[r2SCAN] interstitial fluorine at the (011) twin boundary in NiSi (MnP structure type), most stable solute configuration, Γ = 1/0.66 atoms/nm²: shortest F–Si interatomic distance involving the solute = 1.63 Å, shortest F–Ni interatomic distance involving the solute = 2.02 Å, Bader charge of the fluorine solute = -0.92 e, V_Voronoi of the F solute = 12.1 Å3
[r2SCAN] interstitial F segregated to the (114)[1-10] STGB of C11b-structured MoSi2, most stable solute configuration, Γ = 1/0.81 atoms/nm²: shortest F–Si interatomic distance involving the solute = 1.62 Å, Bader charge of the fluorine solute = -0.98 e, V_Voronoi of the F solute = 12.5 Å3